DFT results

formula  symmetry  system  method  remark  result
MgZn3O4  Pmn2_1  Zn interstitial, in the growth that favours it most  r2SCAN with HSE06 band edges  further charges may be stable  formation energy (charge +1, Fermi level at VBM) 0.73 eV
hafnium(IV) nitride (Hf3N4)  C2/m  substitutional Ta on the Hf site, site 4i at 0.23 0 0.73, in the growth that favours it most  r2SCAN with HSE06 band edges  further charges may be stable  formation energy (charge +1, Fermi level at VBM) -1.76 eV; formation energy (charge 0, Fermi level at VBM) 0.12 eV
Hf2(CN2)N2  P-3m1  interstitial Cu, in the growth that favours it most  r2SCAN with HSE06 band edges  -  formation energy (charge +3, Fermi level at VBM) 0.96 eV; formation energy (charge +2, Fermi level at VBM) 1.17 eV; formation energy (charge +1, Fermi level at VBM) 1.01 eV
AgBiF4  P4/mmm  Ag interstitial, in the growth that favours it most  r2SCAN with HSE06 band edges  further charges may be stable  formation energy (charge +1, Fermi level at VBM) -0.87 eV